Simulation summary

- Si2TeS (Pm): r2SCAN+rVV10, for the best-conducting or the mean polarisation photon energy at which the interband ε2 reaches 1 for the best-conducting or the mean polarization 0.45 eV
- CrBa3Se5 (P63/mcm): r2SCAN, for the best-conducting or the mean polarisation photon energy at which the interband ε2 reaches 1 for the best-conducting or the mean polarization 0.51 eV, energy of the first plasmon for the polarisation of highest conductivity or averaged over polarisations 1.54 eV
- sudovikovite (PtSe2), wavelength: 633, thickness: 10: r2SCAN, for the best-conducting or the mean polarisation photon energy at which the interband ε2 reaches 1 for the best-conducting or the mean polarization 0.45 eV
- MoNbSe4 (P-6m2): r2SCAN, for the best-conducting or the mean polarisation photon energy at which the interband ε2 reaches 1 for the best-conducting or the mean polarization 0.76 eV, energy of the first plasmon for the polarisation of highest conductivity or averaged over polarisations 0.59 eV
- Y3Sr2Te6 (C2/m): r2SCAN+rVV10, for the best-conducting or the mean polarisation photon energy at which the interband ε2 reaches 1 for the best-conducting or the mean polarization 2.46 eV, energy of the first plasmon for the polarisation of highest conductivity or averaged over polarisations 1.00 eV
- Ho3Ca2Se6 (C2/m): r2SCAN+rVV10, for the best-conducting or the mean polarisation photon energy at which the interband ε2 reaches 1 for the best-conducting or the mean polarization 3.09 eV, energy of the first plasmon for the polarisation of highest conductivity or averaged over polarisations 1.23 eV
- InSb2Te4 (R-3m), wavelength: 633, thickness: 10: r2SCAN+rVV10, for the best-conducting or the mean polarisation photon energy at which the interband ε2 reaches 1 for the best-conducting or the mean polarization 0.33 eV
- Al3La4O10 (I4/mmm), wavelength: 555, thickness: 200: PBEsol, for the best-conducting or the mean polarisation photon energy at which the interband ε2 reaches 1 for the best-conducting or the mean polarization 0.61 eV
- AlBaGeF (P4/nmm): r2SCAN+rVV10, for the best-conducting or the mean polarisation photon energy at which the interband ε2 reaches 1 for the best-conducting or the mean polarization 0.54 eV
- Bi4InSe7 (P-3m1): r2SCAN+rVV10, for the best-conducting or the mean polarisation photon energy at which the interband ε2 reaches 1 for the best-conducting or the mean polarization 0.36 eV